DFT results

Formula; Symmetry; Case; Theory; Remark; Result
molybdenum; No. 229; randomly placed Ag atoms on Mo sites, 3.0 defects per 100 lattice sites; PBEsol; -; "root-mean-square displacement of atoms from their ideal lattice positions 0.04 Å; greatest principal strain in any simulation cell with respect to the perfect crystal of equal volume, uncertain by ≤2 points 0.1 %"
reaction cyclo[C(CH)CCHCHCH]* → cyclo[CCCHCHCH]* + CH* on Si-terminated ZrSi2(021) (axes c < a < b); -; -; harmonic transition-state theory on optB88-vdW//rev-vdW-DF2; "the same calculation in rev-vdW-DF2 missed its lab check on barriers; a much lower path may exist"; "log10 kf(200 °C) in s⁻¹ -7.3; log10 kf(300 °C) in s⁻¹ -3.6; log10 kf(400 °C) in s⁻¹ -1.1; log10(k_rev/s⁻¹) at 300 °C, per site at unit coverages -3.3"
dangling bond of C3≡Si• type near the Al2O3/4H-SiC(0001) interface; -; 0.9 Å into the 4H-SiC from interface 1, the Si face, (0001), of 4H-SiC against Al2O3, total charge -1, reaction: among the atoms of Si-H + H in a bond of the channel, a step that breaks C-H, Si-H, O-Al and Al-O and forms Si-C, Si-H, O-Al, Al-O, Al-H, Al-O, O-Al and Al-H; r2SCAN + transition-state theory with a kT/h prefactor; "one path at one site in one model; a more direct path may be much lower; more than one step, with one saddle converged; not checked against measurements"; "base-10 logarithm of the zero-point-corrected forward rate in s⁻¹ at 125 °C 4.2; base-10 logarithm of the zero-point-corrected forward rate in s⁻¹ at 400 °C 8.0; log10 of the ZPE-corrected reverse rate constant in s⁻¹ at 125 °C -28.9; log10 of the ZPE-corrected reverse rate constant in s⁻¹ at 400 °C -11.6"
4H-carborundum; No. 186; Cl-H pair (Cl_C–H_i), C_h site, net magnetic moment 0 μB when the charge is 0 and 1 μB when it is -1; DD-r2SCAN; "a lower electronic state was found; depends on the cell's size; such values missed their lab check"; "ΔE_rel at q = 0, initial geometry q = -1 0.69 eV; Huang-Rhys parameter for charge state 0, from the relaxed geometry of charge state -1 12; accepting-mode phonon energy ħΩ for charge state 0, along the 0/-1 configuration coordinate 53 meV; ΔE_rel at q = -1, initial geometry q = 0 0.59 eV; Huang-Rhys parameter for charge state -1, from the relaxed geometry of charge state 0 11; accepting-mode phonon energy ħΩ for charge state -1, along the 0/-1 configuration coordinate 48 meV"